When a C atom (in a molecule with no bond to the surface; bonded to H, O and 2 C) of intact adsorbed iPrOH on α-cristobalite SiO2(101) slab terminated by 2.4 Me3SiO and 2.4 OH groups per nm² of surface (0.61 nm⁻² coverage) is calculated with PBEsol ΔSCF on r2SCAN+rVV10 geometries (remark: its lab check passed, but had no case like this; one of several forms of this termination), the C 1s XPS peak position on a binding-energy scale zeroed at the adsorbate-free surface's vacuum level and calibrated with one measured line is 291.33 eV.